{"compound": "reaction [FeCl2(H2O)4] ⇌ [FeCl2(OH)(H2O)]⁻ + 2 H2O + H⁺ in aqueous solution", "method": "ωB97M-V/SMD//B3LYP-D4 with 12 explicit outer waters", "remark": "this method missed its lab check; the method's mean absolute error on like measurements is 1.6 log units", "pKa at 25 °C": 11.9, "standard Gibbs energy of reaction at 25 °C [kJ/mol]": 68.1}
{"compound": "ionization equilibrium C4H5NO2 ⇌ H⁺ + C4H4NO2⁻ (aqueous)", "system": "ligand, in any protonation state: succinimidate", "method": "DLPNO-CCSD(T)/CBS//B3LYP-D4 plus ωB97M-V/SMD solvation with no outer waters and a literature proton hydration energy", "remark": "the same calculation in ωB97M-V/SMD missed its lab check; the method's mean absolute error on like measurements is 3.2 log units", "pKa at 25 °C": 12.8}
{"compound": "solution-phase equilibrium [Y(OH)(H2O)7]²⁺ ⇌ [Y(OH)2(H2O)5]⁺ + H⁺ + H2O (solvent: water)", "method": "LC-ωPBE-D3(BJ)/SMD//B3LYP-D4 with no outer waters and a literature proton hydration energy", "remark": "the same calculation in ωB97M-V/SMD missed its lab check; the method's mean absolute error on like measurements is 4.1 log units", "pKa at 25 °C": 10.0}
{"compound": "reaction [Ni(C3H4N2)(H2O)5]²⁺ ⇌ [Ni(C3H4N2)(OH)(H2O)4]⁺ + H⁺ in aqueous solution", "system": "ligand, in any protonation state: imidazole", "method": "ωB97M-V/C-PCM//B3LYP-D4 with no outer waters and a literature proton hydration energy", "remark": "the same calculation in ωB97M-V/SMD missed its lab check", "pKa at 25 °C": 10.0}
{"compound": "solution-phase equilibrium [In(C6H5O2)(H2O)5]²⁺ ⇌ [In(C6H4O2)(H2O)4]⁺ + H⁺ + H2O (solvent: water)", "system": "ligand, in any protonation state: catecholate", "method": "r2SCAN-D4/SMD//B3LYP-D4 with 12 explicit outer waters", "remark": "the same calculation in ωB97M-V/SMD missed its lab check; the method's mean absolute error on like measurements is 2.6 log units", "pKa at 25 °C": -1.3}
{"compound": "formation of neutral [Cr(OH)2(H2O)3] and H⁺ from the [Cr(OH)(H2O)4]⁺ cation in water", "method": "PBE0-D3(BJ)/SMD//B3LYP-D4 with no outer waters and a literature proton hydration energy", "remark": "the same calculation in ωB97M-V/SMD missed its lab check; the method's mean absolute error on like measurements is 4.1 log units", "pKa at 25 °C": 12.3}
{"compound": "acid dissociation C7H7N2⁺ ⇌ C7H6N2 + H⁺ in water", "system": "ligand, in any protonation state: benzimidazole", "method": "PBE0-D3(BJ)/SMD//B3LYP-D4 with 12 explicit outer waters", "remark": "the method's mean absolute error on like measurements is 1.6 log units", "pKa at 25 °C": 4.1}
{"compound": "acid dissociation C4H6NO4⁻ ⇌ C4H5NO4²⁻ + H⁺ in aqueous solution", "system": "ligand, in any protonation state: L-aspartate", "method": "ωB97M-V/C-PCM//B3LYP-D4 with no outer waters and a literature proton hydration energy", "remark": "the same calculation in ωB97M-V/SMD missed its lab check", "pKa at 25 °C": 14.1}
{"compound": "the aqueous equilibrium C3H5N2⁺ ⇌ C3H4N2 + H⁺", "system": "ligand, in any protonation state: pyrazole", "method": "PBE0-D3(BJ)/SMD//B3LYP-D4 with 12 explicit outer waters", "remark": "the method's mean absolute error on like measurements is 1.6 log units; a structure keeps a stray imaginary mode", "pKa at 25 °C": 1.9}
{"compound": "the aqueous equilibrium C4H5O5⁻ ⇌ C4H4O5²⁻ + H⁺", "system": "ligand, in any protonation state: L-malate", "method": "DLPNO-CCSD(T)/CBS//B3LYP-D4 plus ωB97M-V/SMD solvation with no outer waters and a literature proton hydration energy", "remark": "the same calculation in ωB97M-V/SMD missed its lab check; the method's mean absolute error on like measurements is 3.2 log units", "pKa at 25 °C": 11.3}
{"compound": "reaction [Ru(OH)(H2O)5]²⁺ ⇌ [Ru(OH)2(H2O)4]⁺ + H⁺ in aqueous solution", "method": "PBE0-D3(BJ)/SMD//B3LYP-D4 with 12 explicit outer waters", "remark": "the same calculation in ωB97M-V/SMD missed its lab check; the method's mean absolute error on like measurements is 2.2 log units", "pKa at 25 °C": 2.6}
{"compound": "H⁺ release from aqueous [Cu(CH2N5)(H2O)5]⁺ with elimination of H2O to form dissolved [Cu(CH2N5)(OH)(H2O)3]", "system": "ligand, in any protonation state: 5-aminotetrazolate", "method": "LC-ωPBE-D3(BJ)/SMD//B3LYP-D4 with no outer waters and a literature proton hydration energy", "remark": "the same calculation in ωB97M-V/SMD missed its lab check; the method's mean absolute error on like measurements is 4.1 log units", "pKa at 25 °C": 6.5}